Computed values

bare W(110) surface relative to amorphous SiO2 with 4.1 OH nm⁻², initial uptake of tetraisopropoxohafnium after the inhibitor bis(dimethylamino)dimethylsilane (100 Pa; a full layer wherever it stays), precursor at 10 Pa by transition-state theory on optB88-vdW//r2SCAN+rVV10 (no better than guessing on published processes) (remark: r2SCAN+rVV10 missed its lab check on sticking probabilities; first steps on ideal surfaces, not a film's selectivity; one patch of a glass that a learned potential made; the slab has a lower form; this approach missed its lab check on selectivity; uptake on SiO2 may be too high; uptake on W(110) may be too high) -> log10 of the uptake rate on W(110) over that on SiO2 (150 °C) -10.1, log10 of the uptake rate on W(110) over that on SiO2 (250 °C) -8.4, log10 of the uptake rate on W(110) over that on SiO2 (350 °C) -7.3